formula, symmetry, system, functional, remark, result
Hf₅Si₃, P6₃/mcm, -, AM05, -, density of states within about 0.4 eV of the Fermi energy 0.493 states/eV per atom
As₂In₅P₃, C2/m, "selenium at the phosphorus position (site 2 of 2), 1 in 9", LDA, -, density of states within about 0.4 eV of the Fermi energy 0.442 states/eV per atom
Al₄Ge₂LaNi, R3̄m, -, r2SCAN, -, density of states within about 0.4 eV of the Fermi energy 0.220 states/eV per atom
GaGeLaRh₂, I4mm, "tin at the gallium position, 1 in 5", HSE06, -, density of states within about 0.4 eV of the Fermi energy 0.364 states/eV per atom
FeBiO4, I41md, -, BEEF-vdW, doubtful: the result may owe much to the strain of another method's geometry, density of states within about 0.4 eV of the Fermi energy 0.321 states/eV per atom; spin polarization near EF -23.74 %; max. atomic spin moment ms 2.772 Bohr magnetons
BiCaIn₂, P4/mmm, -, r²SCAN+SOC, -, density of states within about 0.4 eV of the Fermi energy 0.437 states/eV per atom
B2 AlPd, Pm3̄m, "molybdenum at the palladium position, 1 in 16", LDA, -, density of states within about 0.4 eV of the Fermi energy 0.360 states/eV per atom
Ni₅Sc, Cmmm, -, TASK, -, density of states within about 0.4 eV of the Fermi energy 0.914 states/eV per atom; spin polarization near EF -46.01 %; max. atomic spin moment ms 0.444 Bohr magnetons
Lu5Si3, P63/mcm, -, r2SCAN, -, density of states within about 0.4 eV of the Fermi energy 0.469 states/eV per atom
FePt₂Ta, I4/mmm, -, PBEsol, -, density of states within about 0.4 eV of the Fermi energy 0.606 states/eV per atom; spin polarization near EF -44.45 %; max. atomic spin moment ms 2.308 Bohr magnetons
Au₂Te₂Y₇, Imm2, -, SCAN+rVV10, -, density of states within about 0.4 eV of the Fermi energy 0.839 states/eV per atom
YZrMo4, F-43m, -, N12, -, density of states within about 0.4 eV of the Fermi energy 0.916 states/eV per atom
La₂O₂Sn₃Y₄, I4/mmm, "neutral yttrium on the tin site (9-fold site), 33-atom cell", r²SCAN+D3(BJ)-ATM, -, density of states within about 0.4 eV of the Fermi energy 0.518 states/eV per atom
D03 Mg₃Y, -, "neutral magnesium vacancy (next to 8 Mg), 32-atom cell", TPSS, -, density of states within about 0.4 eV of the Fermi energy 0.530 states/eV per atom
Fe₂Ge₇Y₃, P2/m, "antimony at the germanium position (site 4 of 4), 1 in 14", mBEEF, "doubtful: the average over energy may be far from the value at the Fermi level itself, and can even change the other way", density of states within about 0.4 eV of the Fermi energy 0.557 states/eV per atom
Ge₂Ni₅, Cccm, "neutral germanium vacancy, 28-atom cell", vdW-DF2, -, density of states within about 0.4 eV of the Fermi energy 0.836 states/eV per atom
Ag₁₄PdPt, Amm2, "neutral silver vacancy (site 5 of 7), 32-atom cell", HSE03, -, density of states within about 0.4 eV of the Fermi energy 0.266 states/eV per atom
HfFeCoGa, F-43m, -, r²SCAN+rVV10+SOC, -, density of states within about 0.4 eV of the Fermi energy 0.297 states/eV per atom
Zr8Ga4CN3, P-3m1, "neutral Ga-on-Zr antisite (site 3 of 4), 48-atom cell", r2SCAN, -, density of states within about 0.4 eV of the Fermi energy 0.339 states/eV per atom
AuBi₃Cu₅Sn₃, P3m1, -, HSE06, -, density of states within about 0.4 eV of the Fermi energy 0.344 states/eV per atom
CrF₆Rb₂, Fm3̄m, "neutral interstitial rubidium, 36-atom cell", PBEsol, -, density of states within about 0.4 eV of the Fermi energy 0.447 states/eV per atom; spin polarization near EF 100 %; total magnetic moment per cell 9 Bohr magnetons; max. atomic spin moment ms 1.951 Bohr magnetons
CaCo3B2, P6/mmm, "La substituting for Ca, 1 in 6", r2SCAN, -, density of states within about 0.4 eV of the Fermi energy 0.398 states/eV per atom
Y₂Zn₃Zr, P3̄m1, "neutral zirconium on the yttrium site, 36-atom cell", HSE06, -, density of states within about 0.4 eV of the Fermi energy 0.666 states/eV per atom
BiO₂Y₂, I4/mmm, -, r2SCAN, -, density of states within about 0.4 eV of the Fermi energy 0.117 states/eV per atom